Computed values

We ran PBE0-D3(BJ) on r2SCAN+rVV10 geometries on the reaction Si-CH3 + CH3OH → Si-OCH3 + CH4 of one molecule with one Si-CH3 bond in hydrogenated amorphous silicon carbonitride (a-SiCN:H, 39 at.% H, Si36N22C28H54 cell) (reaction at one 1.86 Å bond selected for a low product state, where the attacked Si has 1 H, 2 N and 1 C ligands and the departing C binds 3 H and 1 Si at 105°, 107° and 120° to that bond) (remark: the glass is a bond-switching model) and found that its calculated band gap E_g at Γ of the pristine host (no molecule present) is 5.67 eV, its calculated reactant-state energy gap of the cell at the Gamma point (molecule alongside) is 5.65 eV, its calculated gamma-point energy gap of the simulation cell at the TS geometry is 5.66 eV and its calculated Γ-point band gap of the product supercell is 5.68 eV.
We ran transition-state theory on optB88-vdW//r2SCAN+rVV10 on the reaction HBpin → C6H12BO2* + H* (by C-H scission; HBpin = pinacolborane) on W(110) (clean surface) (1.13 nm² supercell, gas pressure 10 Pa) (remark: r2SCAN+rVV10 missed its lab check on sticking probabilities; with estimated vibrations) and found that its log10 of the net rate per site in s⁻¹ at 150 °C, ignoring competing reactions is 4.3, its log10 of the net rate per site in s⁻¹ at 250 °C, ignoring competing reactions is 4.3, its log10 of the net rate per site in s⁻¹ at 350 °C, ignoring competing reactions is 4.3 and its log10 of the net rate per site in s⁻¹ at 450 °C, ignoring competing reactions is 4.2.
We ran LAK on r2SCAN geometries on an O atom (neighbours In at 2.06 Å (which has 6 O), In at 2.09 Å (4 O), In at 2.12 Å (6 O); 3.33 Å from the defect) at an O vacancy holding one H (charge 0; as H on metal; the missing O was bonded to 2 In and 2 Ga; nearest metals In at 1.7 Å, Zn at 1.8 Å, Ga at 2.2 Å, Ga at 3.2 Å and Ga at 3.6 Å) in amorphous InGaZnO_x (In/Ga/Zn molar ratio 2/3/1) (remark: a learned potential made the glass; it may ionize in a larger cell; this form is never the stable one in HSE06) and found that its s-orbital spin population in the atom's PAW sphere is 0.006 electrons and its atomic p spin population (PAW sphere) is 0.053 electrons.
When a C atom (bonded to 3 H and C) of intact adsorbed EtSH on bare (001) surface of monoclinic HfO2 (0.95 nm⁻² coverage) is calculated with r2SCAN ΔSCF on r2SCAN+rVV10 geometries (remark: its lab check passed, but had no case like this; the surface is metastable, as it has a lower form; at best metastable, as a reacted form is lower), the C 1s core ionization energy (relative to the vacuum level of the surface with no adsorbate, calibrated using one experimental peak) is 290.74 eV.